{"compound": "Pt2B", "space_group": "Pnnm", "method": "DFT (r2SCAN)", "volume [Å³/atom]": 13.1}
{"compound": "NaLiTa₂S₄", "space_group": "P3̄m1", "method": "DFT (PBEsol)", "hole mass (harmonic mean over directions) [m_e]": 0.616, "shear modulus (Hill average) [GPa]": 59.99, "Young's modulus (Hill average) [GPa]": 147.2, "elastic constant C11 [GPa]": 199.6, "elastic constant C12 [GPa]": 52.66}
{"compound": "Ti₃V₂N₄", "space_group": "C2/m", "method": "PET-MAD-S 1.6 (machine-learned potential)", "lowest optical phonon at the zone centre (negative if imaginary) [cm⁻¹]": 189.4}
{"compound": "ZrMoSi", "space_group": "Pnma", "system": "+1.5% biaxial strain in the (001) plane", "method": "DFT (r2SCAN)", "calculated band gap [eV]": 0.00}